Crystal  Case  Method  Remark  Formation energy (charge 0) [eV]
near-interfacial O_i defect in the SiO2-on-Si(001) structure (model #2)  0.0 Å into the Si from interface 1, bonded to 2 Si at charge 0, Fermi level at the VBM of Si, against O2 molecules  r2SCAN  one site in one model; the defect moves or rebonds away from this site; not checked against measurements  -4.59